DFT results

A Si atom (in a molecule with no bond to the surface; bonded to O and 3 C) of intact adsorbed SiMe3(OEt) on hydroxylated α-Al₂O₃(0001) surface with 15.3 bridging OH groups per nm² (coverage 0.73 per nm²) was studied in r²SCAN ΔSCF on r²SCAN+rVV10 geometries (remark: not checked against measurements), where its core-level Si 2p3/2 binding-energy shift (relative to Si bonded to O and 3 C in gaseous SiMe3(OEt)) equals -0.52 eV, its initial-state part of the Si 2p3/2 shift (relative to Si bonded to O and 3 C in gaseous SiMe3(OEt)) equals 0.23 eV and its final-state (screening) part of the Si 2p3/2 shift (relative to Si bonded to O and 3 C in gaseous SiMe3(OEt)) equals -0.75 eV. Within RPBE ΔSCF on r²SCAN+rVV10 geometries, a Si atom (in C6H16NSi; bonded to 2 H and N, and to 4 Cu of the surface) of reacted SiH3(NiPr2) (split into C6H16NSi (on Cu) and H (on Cu)) on bare Cu(100) (coverage 0.99 per nm²) (remark: not checked against measurements; other products may be lower) is found to have a Si 2p3/2 CLS (reference: Si bonded to 3 H and N in SiH₃(NiPr₂) gas, WF of the adsorbate-free surface added) of -1.81 eV. Within PBEsol ΔSCF on r²SCAN+rVV10 geometries, a Si atom (bonded to 2 H and 2 N, and to N of the surface) of intact adsorbed SiH2(NEt2)2 on uncovered, distorted (100) face of TaN in its cubic phase (coverage 0.65 per nm²) (remark: not checked against measurements; the thin slab distorts; the surface is metastable, as it has a lower form; the slab is probably too thin, so it may be 0.4 eV off) is found to have a core-level Si 2p3/2 binding-energy shift (relative to Si bonded to 2 H and 2 N in gaseous SiH2(NEt2)2, after adding the adsorbate-free surface's work function) of -0.54 eV. Within r²SCAN ΔSCF on r²SCAN+rVV10 geometries, a Si atom (bonded to 3 O and C) of intact adsorbed (3-aminopropyl)triethoxysilane on H/Ru(0001) (1 ML, fcc hollow) (coverage 0.63 per nm²) (remark: not checked against measurements; at best metastable, as a reacted form is lower; the hole is probably overscreened in this small cell) is found to have a core-level Si 2p3/2 binding-energy shift (relative to Si bonded to 3 O and C in gaseous APTES, after adding the adsorbate-free surface's work function) of 0.08 eV and a final-state (screening) part of the Si 2p3/2 shift (relative to Si bonded to 3 O and C in gaseous APTES, after adding the adsorbate-free surface's work function) of -1.07 eV. Within r²SCAN ΔSCF on r²SCAN+rVV10 geometries, a Si atom (bonded to 2 H and 2 Cl, and to O of the surface) of intact adsorbed SiH2Cl2 on hydroxylated MgO(111), with 13.1 bridging OH per nm² (coverage 1.09 per nm²) (remark: not checked against measurements; at best metastable, as a reacted form is lower; a bond of the surface opens) is found to have a binding-energy shift ΔEB of the Si 2p3/2 level from that of Si bound to 2 H and 2 Cl in gaseous SiH₂Cl₂ of -3.93 eV, an initial-state contribution to the Si 2p3/2 core-level shift relative to Si bonded to 2 H and 2 Cl in gas-phase SiH₂Cl₂ of -2.90 eV and an electronic relaxation component of the Si 2p3/2 core-electron binding energy (CEBE) shift from Si coordinated by 2 H and 2 Cl in gas-phase SiH₂Cl₂ of -1.03 eV. Within r²SCAN ΔSCF on r²SCAN+rVV10 geometries, a Si atom (in C4H13N2Si; bonded to H and 2 N, and to N of the surface) of the adsorbed product of the step N-SiH2(NHtBu)* + NH2 → N-SiH(NH2)(NHtBu)* + H (earlier: SiH2(NHtBu)2 binds at N-H and loses NHtBu as tBuNH2) on β-Si3N4(0001) with 6.0 NH2 and 6.0 NH per nm² (coverage 0.67 per nm²) (remark: not checked against measurements; the product may have lower forms) is found to have a core-level Si 2p3/2 binding-energy shift (relative to Si bonded to 2 H and 2 N in gaseous SiH2(NHtBu)2) of -1.15 eV, an initial-state part of the Si 2p3/2 shift (relative to Si bonded to 2 H and 2 N in gaseous SiH2(NHtBu)2) of -0.25 eV and a final-state (screening) part of the Si 2p3/2 shift (relative to Si bonded to 2 H and 2 N in gaseous SiH2(NHtBu)2) of -0.90 eV. A Si atom (in C3H9Si; bonded to 3 C, and to As of the surface) of the adsorbed product of the step SiMe3(NMe2) → SiMe3* + NMe2* on bare, unpassivated (110) InAs (coverage 0.64 per nm²) was studied in HSE06 ΔSCF on r²SCAN+rVV10 geometries (remark: not checked against measurements; the product may have lower forms), where its ΔBE(Si 2p3/2) vs. Si bonded to N and 3 C in Me3SiNMe2(g) equals -0.95 eV. Within r²SCAN ΔSCF on r²SCAN+rVV10 geometries, a Si atom (bonded to 3 C and N; one of 2 alike) of intact adsorbed SiMe3(NHSiMe3) on clean (010) face of orthorhombic NiSi (Pnma, shortest axis b) (coverage 0.44 per nm²) (remark: not checked against measurements; the thin slab distorts; the surface is metastable, as it has a lower form; at best metastable, as a reacted form is lower) is found to have a core-level Si 2p3/2 binding-energy shift (relative to Si bonded to N and 3 C in gaseous SiMe3(NHSiMe3), after adding the adsorbate-free surface's work function) of 0.48 eV, an initial-state part of the Si 2p3/2 shift (relative to Si bonded to N and 3 C in gaseous SiMe3(NHSiMe3), after adding the adsorbate-free surface's work function) of 2.18 eV and a final-state (screening) part of the Si 2p3/2 shift (relative to Si bonded to N and 3 C in gaseous SiMe3(NHSiMe3), after adding the adsorbate-free surface's work function) of -1.70 eV. Within r²SCAN ΔSCF on r²SCAN+rVV10 geometries, a Si atom (in C2H8NSi; bonded to 2 H and N, and to N of the surface) of reacted SiH3(NMe2) (split into C2H8NSi (on Al and N) and H (on Al)) on bare, unpassivated (101̄0) AlN (coverage 1.08 per nm²) (remark: not checked against measurements; other products may be lower) is found to have a core-level Si 2p3/2 binding-energy shift (relative to Si bonded to 3 H and N in gaseous SiH3(NMe2)) of -0.33 eV, an initial-state part of the Si 2p3/2 shift (relative to Si bonded to 3 H and N in gaseous SiH3(NMe2)) of 1.15 eV and a final-state (screening) part of the Si 2p3/2 shift (relative to Si bonded to 3 H and N in gaseous SiH3(NMe2)) of -1.48 eV. Within r²SCAN ΔSCF on r²SCAN+rVV10 geometries, a Si atom (in C5H16NSi2; bonded to N and 3 C) of reacted SiMe3(NHSiMe3) (split into C5H16NSi2 (on Co) and CH3 (on Co)) on bare Co(0001) surface (coverage 0.68 per nm²) (remark: not checked against measurements; other products may be lower) is found to have a core-level Si 2p3/2 binding-energy shift (relative to Si bonded to N and 3 C in gaseous SiMe3(NHSiMe3), after adding the adsorbate-free surface's work function) of -0.28 eV, an initial-state part of the Si 2p3/2 shift (relative to Si bonded to N and 3 C in gaseous SiMe3(NHSiMe3), after adding the adsorbate-free surface's work function) of 1.45 eV and a final-state (screening) part of the Si 2p3/2 shift (relative to Si bonded to N and 3 C in gaseous SiMe3(NHSiMe3), after adding the adsorbate-free surface's work function) of -1.73 eV. Within PBEsol ΔSCF on r²SCAN+rVV10 geometries, a Si atom (in C4H12NSi; bonded to 2 H and N, and to O of the surface) of the adsorbed product of the step O-H* + SiH2(NEt2)2 → O-SiH2(NEt2)* + HNEt2 on hydroxylated anatase TiO₂(001) surface (4.7 terminal OH/nm²) (coverage 0.78 per nm²) (remark: not checked against measurements; the real surface's full reconstruction is left out; the product may have lower forms) is found to have a Si 2p3/2 chemical shift relative to Si bonded to 2 H and 2 N in gaseous bis(diethylamino)silane of 0.14 eV. Within PBEsol ΔSCF on r²SCAN+rVV10 geometries, a Si atom (in Cl3Si; bonded to 3 Cl, and to P of the surface) of reacted SiCl4 (split into Cl3Si (on P) and Cl (on In)) on bare, unpassivated (110) InP (coverage 0.68 per nm²) (remark: not checked against measurements; other products may be lower) is found to have a ΔEB(Si 2p3/2) relative to Si bound to 4 Cl in SiCl₄(g) of -2.32 eV. A Si atom (bonded to 4 F, and to O of the surface) of intact adsorbed SiF4 on bare monoclinic HfO2(001) (coverage 0.95 per nm²) was studied in HSE06 ΔSCF on r²SCAN+rVV10 geometries (remark: not checked against measurements; the surface is metastable, as it has a lower form; at best metastable, as a reacted form is lower; a bond of the surface opens), where its ΔEB(Si 2p3/2) relative to Si bound to 4 F in SiF₄(g) equals -1.74 eV. Within r²SCAN ΔSCF on r²SCAN+rVV10 geometries, a Si atom (bonded to 2 C and 2 Cl) of intact adsorbed SiMe2Cl2 on Ir(111) with a quarter monolayer of O adsorbed at fcc hollows in a (2×2) pattern (coverage 0.98 per nm²) (remark: not checked against measurements; at best metastable, as a reacted form is lower) is found to have a core-level Si 2p3/2 binding-energy shift (relative to Si bonded to 2 C and 2 Cl in gaseous SiMe2Cl2, after adding the adsorbate-free surface's work function) of -0.68 eV, an initial-state part of the Si 2p3/2 shift (relative to Si bonded to 2 C and 2 Cl in gaseous SiMe2Cl2, after adding the adsorbate-free surface's work function) of 1.07 eV and a final-state (screening) part of the Si 2p3/2 shift (relative to Si bonded to 2 C and 2 Cl in gaseous SiMe2Cl2, after adding the adsorbate-free surface's work function) of -1.75 eV.